| crystal | case | functional | remark | result |
|---|---|---|---|---|
| interfacial O-vacancy–2H complex at the Al$_2$O$_3$/GaAs(001) interface with Ga termination | 0.1 Å into the amorphous Al2O3 from interface 1, the upper cation-terminated (001) face of GaAs against Al2O3 | HISS | one site in one model; a metastable level in HSE06; includes a wider rearrangement of the stack; the same calculation in HSE06 missed its lab check | (+1/0) charge transition level above the VBM of GaAs 0.23 eV; (-1/-2) charge transition level above the VBM of GaAs 0.80 eV |
| As dangling bond (backed by three Ga) with added OH near the interface of HfO2 on GaAs(110) | in GaAs, 1.1 Å from interface 2 (lower (110) face of GaAs, against HfO$_2$) | TASK | one site in one model; one charge is only metastable; a lower structure may be missing; the passivant also bonds to other atoms; the passivant doesn't stay bonded at the defect; the defect moves or rebonds away from this site; its depth differs with its charge; the same calculation in HSE06 missed its lab check | (0/-1) charge transition level above the VBM of GaAs -0.70 eV |
| P-vacancy defect near the interface of a pseudomorphically strained In$_{0.5}$Ga$_{0.5}$P epilayer on GaAs(001) | 6.3 Å from interface 1 on the In$_{0.5}$Ga$_{0.5}$P side, at a site with 2 Ga and 2 In nearest neighbours | HISS | one site in one model; includes a wider rearrangement of the stack; the same calculation in HSE06 missed its lab check | (-1/-3) charge transition level above the VBM of GaAs 1.52 eV |